Simulation summary

* BiBO3 (P21/c), (100) surface, 12.4 Å film: MS-PBEl electron affinity χ 1.88 eV
* ZrO2 (C2/m), (010) surface, 10.4 Å film: DFT-PBEsol electron affinity χ 2.41 eV; vs measured: ZrO2 (phase not stated): electron affinity 2.4 eV
* orthorhombic TlO4Cl (Pnma), (100) surface, 9.3 Å film: r2SCAN+rVV10 electron affinity χ 1.97 eV
* ordered PbS0.5Te0.5 (C2/m), (001) face, 21.5 Å film: HLE16 electron affinity χ 3.73 eV
* Li5CuO4, (100) film, about 10 Å thick (on the ordered crystal's own axes), with Na for the outermost Li: DFT-PBEsol electron affinity χ 1.28 eV
* ScAgTe2 (P-3m1), (10-10) surface, 10.8 Å film: DFT-PBEsol electron affinity χ 4.67 eV
* Mg2 Pb3 S4 Se1 (R-3m), (11-20) face, 8.0 Å film: DFT (r2SCAN) (remark: doubtful: the cells may differ in a second way, such as a distortion that only some of them made, so their differences needn't come from the stated change) electron affinity χ 3.20 eV
* ordered Mg0.5Hg0.5S (Cm), (010) face, 7.6 Å film: HISS electron affinity χ 3.85 eV